Computed values

- KSrCO3F (P-6m2): PBE+D3(BJ)-ATM (remark: doubtful) harmonic average of the effective mass of holes over crystal directions 1.949 m_e